Compound & Space group & Case & Theory & Result \\
\hline
MnFe$_{4}$IrSi$_{2}$ & P$\bar{4}$m2, no. 115 & Mössbauer hyperfine parameters of 193Ir & r2SCAN & Mössbauer quadrupole splitting of iridium -0.30 mm/s; main component V$_{zz}$ of the EFG tensor at Ir -1.92 ×10²¹ V/m²; EFG asymmetry (Ir) 0.00 \\
Hf$_{3}$Au$_{2}$Zn$_{4}$ & C2/m, no. 12 & Mössbauer hyperfine parameters of 197Au & r2SCAN & Mössbauer quadrupole splitting of gold 2.42 mm/s; main component V$_{zz}$ of the EFG tensor at Au 22.8 ×10²¹ V/m²; EFG asymmetry (Au) 0.09 \\